Simulation summary

1. cubic Al (Fm-3m), (111) cleavage through a layer of substitutional S on Al sites, 3.63 S per nm² or 1 per 4 primitive cells of the plane, neutral cell, cut between atomic planes 2.30 Å apart: r2SCAN meta-GGA (remark: not checked against measurements) relaxed cleavage energy (sum over both faces) 0.889 J/m^2
2. hexagonal Co (P63/mmc), (0001) cleavage through a layer of substitutional Ti on Co sites, 4.78 Ti per nm² or 1 per 4 primitive cells of the plane, neutral cell, cut between atomic planes 1.98 Å apart: RPBE on rescaled PBEsol geometries (remark: not checked against measurements) relaxed cleavage energy (sum over both faces) 3.75 J/m^2
3. Cu (Fm-3m), cleavage through a sheet of Pb on Cu sites in the (111) plane, 4.52 Pb per nm² or 1 per 4 primitive cells of the plane, neutral cell, cut between atomic planes 2.06 Å apart: r2SCAN+rVV10 on r2SCAN geometries (remark: not checked against measurements) relaxed cleavage energy (sum over both faces) 1.848 J/m^2